Computed values

V2W2Se7Te (space group P3m1), in the Ta2W2Se7Te lattice
functional: PBE+D3(BJ)
mean NN distance: 2.543 Å
mean V-site bond distance (CN = 6): 2.508 Å

GeSe, ultrathin sheet, ε_biax = -1.5% in plane
functional: PBE
mean NN distance: 2.543 Å
height difference Δz between the highest and lowest atoms: 2.655 Å
shortest Se nearest-neighbour distance: 2.543 Å
distance from Se to its farthest first-shell neighbor: 2.656 Å

Bi2Te2Se, ultrathin sheet
functional: PBE
mean NN distance: 3.045 Å
height difference Δz between the highest and lowest atoms: 7.442 Å
unit cell dimension a: 4.348 Å
mean Se-site bond distance (CN = 3): 2.906 Å

AuAg2Sb3 (space group Fmm2), on the lattice of AuAg2In3
functional: PBEsol
mean NN distance: 2.801 Å
mean Sb-site bond distance (CN = 15): 3.281 Å

PtSi4 (space group P4/nbm), -4.5% uniaxial strain along [100], other dimensions held
functional: PBE
mean NN distance: 2.470 Å
shortest Si nearest-neighbour distance: 2.470 Å
distance from Si to its farthest first-shell neighbor: 3.179 Å

TaNbAsP (space group Imm2), +1.6% strain along [010], no Poisson relaxation
functional: r2SCAN
mean NN distance: 2.568 Å
shortest Ta nearest-neighbour distance: 2.579 Å
distance from Ta to its farthest first-shell neighbor: 2.633 Å

ReW3Se6Te2, ultrathin sheet
functional: PBEsol
mean NN distance: 2.541 Å
height difference Δz between the highest and lowest atoms: 3.648 Å
unit cell dimension a: 6.575 Å
unit-cell parameter b: 11.53 Å
mean Re-site bond distance (CN = 6): 2.585 Å

V-Fe compound V3Fe (space group Fm-3m), in the V3Mo lattice
functional: PBEsol
mean NN distance: 2.596 Å
mean Fe-site bond distance (CN = 8): 2.596 Å

InS (indium sulfide) (space group Fm-3m), in the InSe lattice
functional: PBE
mean NN distance: 2.962 Å
mean S-site bond distance (CN = 6): 2.962 Å

Ca6SnGeO2 (space group P4/mmm), +2.4% biaxial strain in (001), no Poisson relaxation
functional: PBEsol
mean NN distance: 2.587 Å
shortest Ge nearest-neighbour distance: 3.354 Å
distance from Ge to its farthest first-shell neighbor: 3.421 Å

NiB (nickel boride) (space group Cmcm), +1.5% strain along [001], no Poisson relaxation
functional: PBEsol
mean NN distance: 1.945 Å
shortest B nearest-neighbour distance: 1.803 Å
distance from B to its farthest first-shell neighbor: 1.803 Å

SnBiScSe4 (tin bismuth scandium selenide), ultrathin sheet
functional: PBE
mean NN distance: 2.840 Å
height difference Δz between the highest and lowest atoms: 10.21 Å
unit cell dimension a: 4.101 Å
mean Sc-site bond distance (CN = 6): 2.792 Å

MgSc7 (space group P-6m2), +2.4% biaxial strain in the (0001) plane, other dimensions held
functional: LDA
mean NN distance: 3.139 Å
shortest Mg nearest-neighbour distance: 3.160 Å
distance from Mg to its farthest first-shell neighbor: 3.282 Å

wurtzite SiGe (space group P63mc), +2.4% biaxial strain in (10-10), no Poisson relaxation
functional: PBEsol
mean NN distance: 2.424 Å
shortest Si nearest-neighbour distance: 2.424 Å
distance from Si to its farthest first-shell neighbor: 2.469 Å

spinel Si3N4, +1.5% biaxial strain in (001), no Poisson relaxation
functional: r2SCAN
mean NN distance: 1.818 Å
shortest Si nearest-neighbour distance: 1.793 Å
distance from Si to its farthest first-shell neighbor: 1.902 Å

WMoO6 (space group P21/m), +2% biaxial strain in the (001) plane, other dimensions held
functional: rVV10
mean NN distance: 1.796 Å
shortest Mo nearest-neighbour distance: 1.692 Å
distance from Mo to its farthest first-shell neighbor: 2.208 Å

CdMnGeO4 (space group Imma), +2.4% biaxial strain in (001), no Poisson relaxation
functional: PBEsol
mean NN distance: 1.998 Å
shortest O nearest-neighbour distance: 1.879 Å
distance from O to its farthest first-shell neighbor: 2.307 Å

CuPt-ordered Ga2PAs (space group R3m), on the lattice of Al2PAs
functional: PBE
mean NN distance: 2.408 Å
mean Ga-site bond distance (CN = 4): 2.433 Å

NiAs-type CrTe (space group P63/mmc), sheared by +1.5% between the [11-20] and [0001] axes
functional: PBE
mean NN distance: 2.829 Å
shortest Cr nearest-neighbour distance: 2.829 Å
distance from Cr to its farthest first-shell neighbor: 3.131 Å

NbMoSe4 (niobium molybdenum selenide) (space group P-6m2), -3.6% biaxial strain in (0001), no Poisson relaxation
functional: rev-vdW-DF2
mean NN distance: 2.549 Å
shortest Se nearest-neighbour distance: 2.528 Å
distance from Se to its farthest first-shell neighbor: 2.570 Å

Li8Se3O (space group Pm-3m), in the Li8S3O lattice
functional: PBE
mean NN distance: 2.219 Å
mean Se-site bond distance (CN = 8): 2.442 Å

Hf3V2S10 (hafnium vanadium sulfide) (space group P-3m1), in the Hf3V2Se10 lattice
functional: PBE+D3(BJ)
mean NN distance: 2.505 Å
mean S-site bond distance (CN = 3): 2.505 Å

Fe-Mn-Pt compound FeMn2Pt (space group Pmmm), in the FePd2Pt lattice
functional: PBEsol
mean NN distance: 2.673 Å
mean Mn-site bond distance (CN = 12): 2.711 Å

In-Ga-Bi compound InGaBi2 (space group R3m), in the InGaSb2 lattice
functional: PBEsol
mean NN distance: 2.699 Å
mean Bi-site bond distance (CN = 4): 2.741 Å